{"compound": "Cd4SSe3", "space_group": "Cm", "system": "+3% uniaxial strain along [010]", "method": "MACE-MPA-0 (machine-learned potential)", "cell volume per atom [Å³/atom]": 29}
{"compound": "Nb2ZrHfN4", "space_group": "Pmm2", "method": "PBEsol", "cell volume per atom [Å³/atom]": 11}